Calculated properties

formula & system & method & remark & solution energy E_sol referenced to NaCl-type SrO and monoclinic ZrO₂ [eV per Sr] \\
\hline
unsupported 6-cation-layer ZrO₂ (111) slab cleaved from the monoclinic P21/c phase & unpassivated, 49 Å² surface cell containing 1 Sr_Zr and 1 oxygen vacancy, dopants mid-slab & one-shot HSE06 on r2SCAN+rVV10 orbitals and geometries & not checked against measurements & 1.308 \\